Simulation summary

| Crystal | Symmetry | Case | Method | Remark | Result |
|---|---|---|---|---|---|
| reaction Ru(hfac)2(CO)2* → Ru(hfac)(CO)2* + hfac* on Ru(0001) precovered with 3.8 NH per nm² | - | 1.59 nm² cell, hfac: hexafluoroacetylacetonate | rev-vdW-DF2 | DFT didn't follow the whole path | Ru-O separation at the saddle point for the dissociating bond 2.31 Å; TS imaginary mode frequency with a frozen slab (absolute value) 86 1/cm; Q<sub>ads</sub>^TS (Bader, net) -2.04 e; zero-point energy contribution to the forward activation barrier -0.07 eV |
| SiO<sub>2</sub>(101) surface in the α-cristobalite phase with a silanol number of 4.9 OH/nm² (single silanols) | - | etch step (*O)2(*S)SiF + H(g) → (*O)2SiHF + *S• (H• breaking the Si-S back bond, from the Si side; S in place of one of the site's O neighbours), in-plane cell area of 1.63 nm² | HSE06-D3(BJ)//r2SCAN+rVV10 with a CCSD(T) cluster correction | not checked against measurements | E<sub>ads</sub> = E(surface + reactant) − E(surface) − E(reactant) -0.01 eV; product energy minus the sum of the isolated reactant energies 0.31 eV |
| Zr-site Be in amorphous Ru<sub>50</sub>Zr<sub>50</sub> | - | mean of the per-site values | r²SCAN | this method missed its lab check; a learned potential made the glass; only 1 site gave a value; sites were chosen for an easy hop of the host's atom | relative activation energy for vacancy hopping vs Zr (barrier difference less binding) 0.05 eV |
| Ir | Fm-3m | random distribution of Pd on the Ir sublattice, defect-to-lattice-site ratio 2.9:100 | r2SCAN on PBEsol geometries | - | approximate percentage of the projected density of states at E<sub>F</sub> on Ir atoms 97 %; approximate percentage of the projected density of states at E<sub>F</sub> on Pd atoms 3 % |